- Fe6AlSnC2 (No. 225): HISS theoretical band gap 0.00 eV
- Ti3C2O (No. 12): HSE12s theoretical band gap 0.00 eV
- Pb2CdZnSe4 (No. 6): LDA theoretical band gap 1.13 eV
- RhMn3Ag2 (Amm2): PBEsol (remark: not the ground state) theoretical band gap 0.00 eV
- VMnCoGe (P4mm): LDA theoretical band gap 0.00 eV
- Pb6S5Se (No. 12), uniaxial [100] strain of -1.6%: M06-SX theoretical band gap 0.73 eV
- BaRuO3 (No. 11): PBEsol theoretical band gap 0.67 eV
- ZnNi2Br6 (No. 162): GW (G0W0 from HSE06) theoretical band gap 5.16 eV
- Ti5Nb4Al (P4/mmm), on the lattice of Ti5W4Al: HSE06 theoretical band gap 0.00 eV
- UPtSn (No. 189), uniaxial [1-100] strain of +0.5%: HISS theoretical band gap 0.00 eV
- CdHg3STe3 (Amm2), +2% biaxial strain in the (001) plane, other dimensions held: r²SCAN theoretical band gap 0.00 eV
- C2H5N7O4 (P21/c): HSE06+D3(BJ) theoretical band gap 3.40 eV
- HfW2TaC4 (No. 12): SOGGA theoretical band gap 0.00 eV
- Cs2BaPb2Te4 (No. 12), strained +1.2% in shear between [001] and [010]: evGW0@r2SCAN theoretical band gap 1.61 eV
- AgGaTe2 (I-42d), +0.5% uniaxial strain along [110]: HSE06 theoretical band gap 1.18 eV; vs experiment: unstrained AgGaTe2 (chalcopyrite, I-42d): band gap = 1.35 eV
- SnIBr2 (No. 12), (001) in-plane biaxial strain of -2%: evGW0@r2SCAN theoretical band gap 4.42 eV
- YScSb (No. 139): HSE06 theoretical band gap 0.00 eV
- In4SnSb2Se (No. 5): PBEsol theoretical band gap 0.00 eV
- MgCdCo2O4 (No. 65): HSE06 (remark: doubtful) theoretical band gap 2.57 eV
- cubic K3AlF6, (001) in-plane biaxial strain of -1%: PBEsol theoretical band gap 6.53 eV
- Ti3Co5 (No. 123): r²SCAN theoretical band gap 0.00 eV
- HfGeO4 (No. 65): DD-RSH-CAM theoretical band gap 4.65 eV
- Sc2CF2 (No. 164): M08-SO theoretical band gap 4.37 eV
- C12H16CdN2S8 (No. 12), (010) in-plane biaxial strain of +0.8%: rVV10 theoretical band gap 1.27 eV